DFT results

| Crystal | Symmetry | Functional | Result |
|---|---|---|---|
| WS2, doped with 10^18.4 cm⁻³ Nb, grown at 900 °C with anion share 0 | - | HSE06 defect energies in mass action | log10 of the p-type carrier density in 1/cm³ 17.34; supersaturation (μ − μ$_{sat}$) -0.688 eV |
| LiCaFe$_{4}$P$_{4}$ | Cmmm | r2SCAN meta-GGA | calculated band gap 0.0 eV |